Simulation summary

At the r²SCAN level, RaCuScS3 in Cmcm shows a calculated smallest direct gap including spin–orbit coupling (SOC) of 1.24 eV.
According to r2SCAN+rVV10, Bi$_4$Mg$_2$Sr$_3$Li$_2$ in P-3m1 has an unsigned quadrupole coupling constant (QCC) of Mg of 0.255 MHz and a highest Mg NQR frequency of 0.077 MHz.
At the r²SCAN level, CuAgOS in P2$_1$/m shows a shear modulus G of 22.3 GPa, a Young's modulus of 61.1 GPa, a ν of 0.37, a density of 6.00 g/cm^3, a K of 72.9 GPa and an elastic anisotropy index Aᵁ of 5.6.
According to r²SCAN, the 119Sn Mössbauer spectrum of Y3CuGa3Sn2 in P-62m has an isomeric shift of Sn referred to CaSnO$_3$ or SnO$_2$ of 1.88 mm/s, a Sn quadrupole splitting of 1.40 mm/s, a V$_{zz}$(Sn) of -16.9 ×10²¹ V/m² and an electric field gradient asymmetry η at the tin nucleus of 0.00.
At the r²SCAN level, Sc5BS4 in I4/m shows a real permittivity ε′ at 633 nm of 3.6 and an absorptive part ε$_2$ of the complex permittivity for 633 nm light of 9.2.
According to r²SCAN, Sn$_4$Pd$_{15}$Ti in P4/mmm has a reflectivity (450 nm) of 61 %, a reflectivity (550 nm) of 67 %, a reflectivity (633 nm) of 67 % and a reflectivity (650 nm) of 67 %.
According to r²SCAN, PdRh$_5$Hf$_6$ in Immm has a volume per atom of 17.4 Å³ per atom.
At the r²SCAN level, Sn$_2$PdIr in Pmc2$_1$ shows an average Bader volume of Ir of 21.6 Å^3, an average Bader volume of Pd of 19.4 Å^3 and an average Bader volume of Sn of 18.3 Å^3.